{"formula": "amorphous InGaZnO_x (In/Ga/Zn molar ratio 2/2/1)", "case": "Ga atom (bonded to 4 O; 3.45 Å from the defect) at interstitial H (charge -1; as a hydroxyl; nearest metals In at 2.6 Å, In at 2.6 Å, In at 2.8 Å, Zn at 3.1 Å and In at 3.2 Å)", "xc": "r²SCAN", "remark": "such values missed their lab check; a learned potential made the glass; metals trap two of the electrons, and in HSE06 such forms are almost never as stable as charge +1; includes a lasting rearrangement of the glass", "quadrupole coupling C_Q of ⁷¹Ga [MHz]": -13.4, "field-gradient asymmetry η": 0.66}
{"formula": "gaseous GaCp⁺", "case": "doublet, cation of: (cyclopentadienyl)gallium", "xc": "ωB97X-D3(BJ)", "zero-point energy [eV]": 2.188}
{"formula": "gaseous PhEt⁺", "case": "doublet, cation of: ethylbenzene", "xc": "ωB97X-D3(BJ)", "Hirshfeld charge on the CH3 group [e]": 0.09, "Hirshfeld charge on the CH2 group [e]": 0.14, "Hirshfeld charge on the C atom that bears no H [e]": 0.12, "least positive Hirshfeld charge on one CH group [e]": 0.10, "most positive Hirshfeld charge on one CH group [e]": 0.20, "Hirshfeld spin population on the CH3 group": 0.01}
{"formula": "zircon-type hafnium orthosilicate", "case": "boron substituting for oxygen (B_{O})", "xc": "HSE06", "remark": "a further charge may be stable", "highest stable charge [e]": 5, "lowest stable charge [e]": -3}
{"formula": "[Zn(C2H5O7P2)(H2O)4]− in water", "case": "octahedral, singlet, ligand bound by 2 phosphoryl O, protonated at alcohol O and phosphoryl O; ligand, in any protonation state: 1-hydroxyethane-1,1-diphosphonate", "xc": "ωB97M-V/SMD//B3LYP-D4 with no outer waters", "intrinsic atomic orbital charge on Zn [e]": 1.56, "intrinsic atomic orbital charge on the 1-hydroxyethane-1,1-diphosphonate ligand [e]": -2.61, "mean intrinsic atomic orbital charge per water ligand [e]": 0.01, "intrinsic atomic orbital charge on the most positive H [e]": 0.431}
{"formula": "gaseous OsO2F2", "case": "name: difluorodioxoosmium", "xc": "ωB97M-V//ωB97X-D3(BJ)", "change in the cation's energy on relaxing from the neutral's geometry [eV]": -0.42, "change in the anion's energy on relaxing from the neutral's geometry [eV]": -0.75}
{"formula": "wurtzite GaN with Mg on 25% of the cation sites and Mo on 8.33% of the cation sites", "case": "stress-free, one quasi-random Ga32Mg12Mo4N48 cell", "xc": "r2SCAN+rVV10", "remark": "not checked against measurements; the gap is narrow, which makes responses unsure", "static permittivity perpendicular to c (at fixed strain)": 11.96, "static permittivity along c (at fixed strain)": 13.27}
{"formula": "Cl-terminated Si(001)-(2×1) with rebonded SB steps", "case": "reaction H2(g) + Cl* → H* + HCl(g) (exchange with a surface group; the two bonds swap partners) at a surface Si atom that is rebonded to a step, lateral cell area of 4.73 nm²", "xc": "ωB97M-V//r2SCAN+rVV10 with a CCSD(T) cluster correction", "remark": "not checked against measurements", "activation barrier (from the adsorbed state) [eV]": 2.19, "transition-state energy (relative to the separated reactants) [eV]": 2.06, "reverse barrier (from the adsorbed products) [eV]": 1.35}